Simulation summary

ZnAs2F8 in C2/c was studied in r2SCAN+rVV10, where its centre-to-centre layer separation in the crystal equals 5.30 angstrom and its nearest atom-pair distance across the interlayer gap equals 2.79 angstrom.